Simulation summary

IrMn5 [P-62m]; OFR2; density of states within about 0.2 eV of the Fermi energy 1.143 states/eV per atom
Ge5Si7 [Pm], Sb substitutional on Ge (site 1 of 5), 1 in 10; HSE; theoretical largest E_g near the Fermi energy 0.894 eV; theoretical HOMO-LUMO gap 0.000 eV